With DFT (LDA), we obtain for SrTiO3 (perovskite, 4 f.u. cell, 1 Ba in place of Sr) ((001) film at 0% biaxial strain, space group Pm, pseudocubic axes a ≤ b, single domain at 0 K and fixed strain) (remark: the same calculation in r2SCAN+rVV10 missed its lab check; for one orientation of the dopants; seems to include a switch that may be irreversible; the cell is polar, so this may be a frozen ferroelectric's response; its symmetry isn't settled; r2SCAN+rVV10 missed a lab check of how strain shifts anatase's soft mode; omits the quantum motion that keeps real SrTiO3 non-polar) an induced out-of-plane polarisation at a field of 1 MV/cm, in the softer sense of 27.93 μC/cm² and an out-of-plane W_st at 1 MV/cm (softer field polarity) of 4.93 J/cm³.

Calculations on SrTiO3 (perovskite, 4 f.u. cell, 1 Zr in place of Ti) (pseudomorphic (001) film on SrMoO3, P1 structure, pseudocubic setting a ≤ b, monodomain, 0 K, strain held fixed) with DFT-PBEsol (remark: the same calculation in r2SCAN+rVV10 missed its lab check; for one orientation of the dopants; the cell is polar, so this may be a frozen ferroelectric's response; r2SCAN+rVV10 missed a lab check of how strain shifts anatase's soft mode; omits the quantum motion that keeps real SrTiO3 non-polar) yield an induced out-of-plane polarisation at a field of 1 MV/cm, in the softer sense of 4.92 μC/cm² and an out-of-plane W_st at 1 MV/cm (softer field polarity) of 2.57 J/cm³.